Computed values

We ran HSE06@PBE on RbAlO2 (rubidium aluminate) (Pna2_1, #33) and found that its computed band gap is 5.37 eV.